First-principles data

With PET-OMAD-S+D3(BJ) (machine-learned potential), we obtain for ScAgTe2 (R3m) a ΔEf of -0.7 eV per atom.
Calculations on BeCu2I4 (I-42m) with DFT-r2SCAN yield a ΔEf of -0.5 eV per atom.
With vdW-DF, we obtain for LaScPd2Ga2 (P-3m1) (remark: doubtful: it includes the strain energy of another functional's geometry) a ΔEf of -0.8 eV per atom.
Calculations on Fe3CoNi12 (P4/mmm) with DFT-HSE06 yield a ΔEf of -0.2 eV per atom.
Calculations on Hf6ZnSn2 (P-62m) with MS1 (remark: doubtful: it includes the strain energy of another functional's geometry) yield a ΔEf of -0.3 eV per atom.
With DFT-r2SCAN, we obtain for a sheet of CoTeI (Pmmn) (1 layer) (remark: doubtful: it includes the strain energy of another functional's geometry) a ΔEf of -0.2 eV per atom.
With MACE-MPA-0 (machine-learned potential), we obtain for Co2Pt (Pnma) a ΔEf of -0.1 eV per atom.
Experiment gives Pd3Si (Pnma) a formation enthalpy of -253 kJ/mol, or -0.655 eV/atom (298 K). With MACE-MPA-0 (machine-learned potential), we obtain for Pd3Si (I-4) a ΔEf of -0.6 eV per atom.
With MS1, we obtain for Ag2Cu3 (P4/mmm) (remark: doubtful: it includes the strain energy of another functional's geometry) a ΔEf of 0.1 eV per atom.
Calculations on Ca2In2Bi3 (C2/m) with DFT-r2SCAN yield a ΔEf of -0.5 eV per atom.
With PET-OMat-S (machine-learned potential), we obtain for Sc4Pd2Ag (R-3m) a ΔEf of -0.5 eV per atom.
With r2SCAN+rVV10, we obtain for Ge6Se5S (Imm2) a ΔEf of -0.1 eV per atom.